{"formula": "SrZnF4", "sg": "Cmcm", "xc": "HSE06", "theoretical smallest direct gap [eV]": 6.477}
{"formula": "LaGa2Si2", "sg": "P-3m1", "xc": "r2SCAN", "density of states within about 0.2 eV of the Fermi level [states/eV per atom]": 0.367}
{"formula": "Sc6Ru4CuAu", "sg": "I4/mmm", "xc": "LDA", "density of states within about 0.4 eV of the Fermi level [states/eV per atom]": 0.512}
{"formula": "C6H6N2O4Se", "sg": "Cc", "xc": "r2SCAN+D4", "theoretical smallest direct gap [eV]": 2.952}